{"compound": "orthorhombic BaAg2SiO3Se", "space_group": "Cmm2", "method": "DFT-PBEsol", "ΔH_f [eV atom⁻¹]": -1.53}